Calculated properties

## Cu2TeCl6 [R-3], 2D slab, 1-layer
rev-vdW-DF2 results
CBM depth below vacuum: 4.65 eV

## YbBr2 [Pbcn], (001) face, 10.8 Å thick film
HSE06 results
CBM depth below vacuum: 2.64 eV